Calculated properties

Crystal & Space group & Functional & Bulk modulus [GPa] \\
\hline
MgO$_{6}$Zn$_{5}$ & R3 & DFT (PBEsol) & 141 \\